{"formula": "γ-InSe", "case": "biaxially strained by +2.4% in the (0001) plane", "xc": "r2SCAN+D3(BJ)", "(0001) out-of-plane strain [%]": -1.879}
{"formula": "ordered Cd0.5Mg0.5S", "sg": "R3m, #160", "xc": "MACE-MPA-0 (machine-learned potential)", "wavenumber of the lowest-lying optical phonon at the Brillouin zone centre (negative if imaginary) [1/cm]": 33.61}
{"formula": "TaMoRu3Pt3", "sg": "P-6m2", "xc": "rev-vdW-DF2", "V/N [Å³/atom]": 14.8}
{"formula": "ordered Hg0.4Zn0.6S0.6Te0.4", "sg": "R3m, #160", "xc": "PET-OMAD-S (machine-learned potential)", "formation energy [eV/atom]": -0.38}
{"formula": "NiPtY2", "sg": "P4/mmm, #123", "xc": "GGA-PBEsol", "product of resistivity and electron mean free path in the ab plane [10⁻¹⁶ Ω m²]": 8.794, "(ρλ)_c [10⁻¹⁶ Ω m²]": 9.348, "VRH Poisson's ratio": 0.332, "longitudinal sound velocity vl (polycrystalline) [km/s]": 4.184, "polycrystalline transverse sound velocity [km/s]": 2.099, "θD from elastic constants [K]": 259.9}
{"formula": "HfRhNiSn", "sg": "F-43m", "xc": "HSE", "formation energy [eV/atom]": -0.75}
{"formula": "AuKC2", "sg": "P4_2/mmc, #131", "case": "+2.4% (001) biaxial strain, out-of-plane dimension fixed", "xc": "WC", "strain-induced change in total energy [meV atom⁻¹]": 18.48, "mean in-plane stress σ∥ (positive = tensile) [GPa]": 4.806}
{"formula": "GaGe2Sb", "sg": "I-42d, #122", "xc": "GGA-PBEsol", "V/N [Å³/atom]": 25.9}
{"formula": "Ga2AlTe3", "sg": "C2/m", "case": "-1.2% uniaxial strain along [010]", "xc": "rVV10", "remark": "without LO-TO splitting", "maximum zone-center phonon frequency (no LO-TO splitting) [1/cm]": 356}
{"formula": "GaCa2Sr", "sg": "P4/mmm, #123", "xc": "HSE12s", "wavenumber of the lowest-lying optical phonon at the Brillouin zone centre (negative if imaginary) [1/cm]": 58.17}
{"formula": "InVTiHfC", "sg": "Pmmm, #47", "xc": "GGA-PBEsol", "V/N [Å³/atom]": 15.2}
{"formula": "Al4Ir6VTa", "sg": "I4/mmm, #139", "case": "under uniaxial strain of -1.2% in the [001] direction", "xc": "PBEsol+DMFT", "largest lasting magnetic moment of any d shell in the paramagnetic regime [Bohr magnetons]": 0.581, "maximum equal-time d-shell moment [Bohr magnetons]": 1.955, "QP mass enhancement": 1.286}